DFT results

When the AcRh2B2 (111) surface (space group Fddd) is calculated with r2SCAN, the work function is 2.25 eV.

When the CaLa4N4H (001) surface (space group I4/m) is calculated with r²SCAN+rVV10, the work function is 2.42 eV.